r2SCAN+rVV10 gives the (100) surface of RbNaS (space group P4/nmm) (ending in RbNaS over RbNaS, from the bulk band edges) an EA of 1.0 eV.